Within HSE06+D3, orthorhombic tin(II) selenide (SnSe) [Cmc21] is found to have a theoretical smallest direct gap of 0.79 eV, a theoretical electronic band gap Eg with SOC included of 0.54 eV, a density ρ of 6.52 g cm⁻³ and a ΔE vs. competing phases of 7 meV atom⁻¹. In the lab, SnSe (Pnma) shows a density of 6.17 g/cm³ (273 K). In the lab, SnSe (orthorhombic, Pnma) shows a smallest direct gap of 1.2 eV (300 K) and a band gap of 0.9 eV.
triclinic V2W2MoO14 [P1] was studied in r2SCAN+D4, where its theoretical smallest direct gap equals 2.03 eV.
Within hybrid DFT (HSE06), monoclinic Zn3Mo2O9 [P21/m] is found to have a theoretical smallest direct gap of 4.58 eV and a theoretical electronic band gap Eg with SOC included of 4.49 eV.
rhombohedral CsSnP3 [R-3m] was studied in hybrid DFT (HSE06), where its theoretical smallest direct gap equals 1.92 eV and its theoretical electronic band gap Eg with SOC included equals 1.89 eV.
Within hybrid DFT (HSE06), tetragonal ordered Mg0.5Cd0.5GeAs2 [I-4] is found to have a theoretical smallest direct gap of 1.11 eV and a theoretical electronic band gap Eg with SOC included of 1.05 eV.
monoclinic CuMg2O3 [C2/m] was studied in hybrid DFT (HSE06), where its theoretical smallest direct gap equals 3.57 eV, its density ρ equals 4.70 g cm⁻³ and its ΔE vs. competing phases equals 44 meV atom⁻¹.
Within hybrid DFT (HSE06), orthorhombic copper aluminum telluride (CuAlTe2) [Pmc21] is found to have a theoretical smallest direct gap of 1.75 eV and a theoretical electronic band gap Eg with SOC included of 1.56 eV. Measurements on CuAlTe2 (I-42d) find a band gap of 2.06 eV. Measurements on CuAlTe2 (chalcopyrite, I-42d) find a band gap of 2.06 eV (300 K).
Mo4SeS7 [P63mc] was studied in hybrid DFT (HSE06), where its theoretical smallest direct gap equals 2.02 eV and its theoretical electronic band gap Eg with SOC included equals 1.54 eV.